At the DFT-r2SCAN level, tetragonal Co4Fe (I4/mmm) shows a ρλ figure of merit along the worst transport axis of 8.43 ×10⁻¹⁶ Ω m² and a charge-current spin polarization Pj of 62 %.
At the DFT-r2SCAN level, hexagonal Er5Ga3 (P63/mcm) shows a ρλ figure of merit along the worst transport axis of 42.4 ×10⁻¹⁶ Ω m² and a charge-current spin polarization Pj of -5 %.